{"compound": "Ti2FeAl3", "space_group": "P63/mmc", "system": "neutral Ti vacancy, 36-atom cell, from the pure elements", "method": "PBEsol", "formation enthalpy [eV]": 2.60}
{"compound": "Mg2CdZnO4", "space_group": "Pm", "system": "neutral O vacancy (site 6 of 8), 64-atom cell, from the pure elements", "method": "PBEsol", "formation enthalpy [eV]": 4.36}